Relaxed structures from a DFT study of the aqueous cleavage of the Ti-N bond of Ti(OH)3-NHTi(OH)3 (a cluster model of the oxidised surface of a nitride of Ti) by HF with H3O⁺; 3 further explicit waters, its parts already together

They can include metastable forms and fragments. Learned potentials proposed many of the starting structures.

An intermediate (1 F, 17 H, 1 N, 10 O and 2 Ti atoms, charge +1, singlet), relaxed in B3LYP-D4 in a continuum of water:
31
pbc="F F F"
O -2.444 -0.258 -1.433
Ti -0.398 0.06 -1.964
O -0.349 -2.08 -0.635
O -0.632 1.248 -3.072
N -0.265 1.184 -0.143
Ti 0.509 0.529 1.683
O 2.164 -0.142 0.54
O -0.349 -0.884 1.865
O 1.958 0.191 3.255
F -0.419 1.739 2.717
O 1.492 -0.228 -1.933
O -2.99 -0.825 1.076
O 2.044 2.512 1.533
O -0.751 -1.562 -3.4
H -3.063 0.435 -1.713
H 2.544 0.944 3.444
H 2.627 2.497 0.759
H 0.245 2.042 -0.381
H 1.985 -0.223 -0.461
H -0.334 -1.805 0.31
H 1.619 -0.117 4.111
H -2.689 -0.504 -0.486
H -1.22 1.497 0.063
H 2.057 0.316 -2.501
H 1.601 3.375 1.502
H -3.387 -1.699 1.212
H -2.086 -0.885 1.467
H -1.17 -2.587 -0.733
H 2.566 -0.976 0.829
H -0.505 -1.367 -4.319
H -0.36 -2.427 -3.193

The products' complex (1 F, 17 H, 1 N, 10 O and 2 Ti atoms, charge +1, singlet), relaxed in B3LYP-D4 in a continuum of water:
31
pbc="F F F"
O 1.683 -0.484 -1.052
Ti 1.853 -0.532 0.599
O 3.61 0.02 0.874
O -0.165 1.052 -2.202
N 2.346 -2.652 0.801
Ti -2.146 1.217 -1.239
O -1.278 1.962 0.243
O -3.862 1.39 -0.634
O -1.843 -0.596 -0.808
F -2.241 2.682 -2.366
O -0.111 -1.159 1.031
O 1.776 -0.799 3.119
O -2.847 0.253 -3.198
O 1.079 1.353 1.157
H 0.172 1.608 0.791
H 3.947 0.089 1.781
H 0.271 1.88 -2.453
H 1.599 -3.249 0.436
H -1.812 2.369 0.943
H -4.277 0.736 -0.048
H 3.199 -2.893 0.289
H -3.425 -0.522 -3.107
H 2.497 -2.927 1.776
H -0.483 -1.023 1.915
H -0.823 -0.934 0.346
H 2.629 -1.048 3.508
H 1.562 0.057 3.523
H 0.533 0.472 -1.786
H -3.324 0.869 -3.776
H -1.788 -1.3 -1.472
H 1.669 2.109 1.009

The reactants' complex (1 F, 17 H, 1 N, 10 O and 2 Ti atoms, charge +1, singlet), relaxed in B3LYP-D4 in a continuum of water:
31
pbc="F F F"
O 0.391 1.828 -2.757
Ti 0.696 0.587 -1.474
O 1.675 -0.535 -0.031
O -0.055 -0.873 -2.132
N -0.995 0.979 -0.281
Ti -1.084 0.438 1.734
O 0.19 1.807 2.053
O -2.472 1.081 2.699
O -0.236 -0.931 2.498
F 0.912 -2.658 0.99
O 2.685 0.452 -2.319
O -1.082 -2.767 -0.602
O -2.483 -0.997 0.818
O 1.555 2.09 -0.178
H 0.812 2.698 -2.847
H 2.282 -0.119 0.598
H -0.456 -1.662 -1.663
H -1.105 1.999 -0.295
H -0.153 2.686 2.282
H -2.716 0.776 3.589
H 0.197 -1.682 1.987
H -3.017 -1.457 1.485
H -1.806 0.599 -0.775
H 3.214 -0.335 -2.105
H 2.784 0.609 -3.273
H -1.379 -3.645 -0.883
H -0.306 -2.89 0.02
H 1.384 -1.441 0.353
H -2.051 -1.714 0.274
H 1.129 2.073 0.734
H 1.488 3.002 -0.501

The reactants' complex (1 F, 17 H, 1 N, 10 O and 2 Ti atoms, charge +1, singlet), relaxed in B3LYP-D4 in a continuum of water:
31
pbc="F F F"
O 0.679 2.354 -2.701
Ti 0.633 1.186 -1.552
O 0.617 -0.698 0.662
O 1.962 -0.354 -2.164
N -1.03 1.541 -0.287
Ti -1.153 0.278 1.359
O -2.428 1.127 2.333
O 0.859 -2.592 -1.137
O -2.082 -0.949 0.516
F -1.639 -2.249 -1.572
O -0.751 -0.094 -2.538
O 0.396 1.663 1.999
O -0.603 -0.784 3.143
O 1.811 1.836 -0.196
H 0.28 -1.182 3.215
H 0.7 -1.52 0.099
H -0.806 -0.386 4.005
H -0.994 2.511 0.04
H -2.252 1.822 2.988
H 1.669 -1.262 -1.882
H -1.936 -1.531 -0.311
H 1.184 -3.494 -0.996
H -1.893 1.457 -0.83
H -1.12 -0.964 -2.176
H -0.596 -0.225 -3.486
H 1.065 1.824 1.263
H 0.898 1.412 2.79
H 1.495 -0.501 1.023
H 2.888 -0.258 -1.886
H 2.261 2.679 -0.357
H -0.113 -2.646 -1.364
